{"compound": "wurtzite GaN", "space_group": "P63mc", "system": "S_N-Ca_Ga associate, charge +1, spin 1/2, about Cs symmetry, nucleus: Ga with 4 N at 1.90 to 2.02 Å, 2.02 Å from the atom with the most spin", "method": "DFT-HSE06", "remark": "the isotropic part lacks core polarization", "Fermi contact term for ⁶⁹Ga [MHz]": -64.0, "⁶⁹Ga anisotropic hyperfine parameter b (A∥ = a + 2b) [MHz]": -2.16}